First-principles data

Task: estimate the r2SCAN meta-GGA result for Sr₇W₄O₁₉ (C2/c, No. 15).
Answer: electronic permittivity 4.20, lowest optical vibration at Γ 53 cm⁻¹, highest vibration at Γ, with the longitudinal shift 880 cm⁻¹ and mean frequency of the polar vibrations 119 cm⁻¹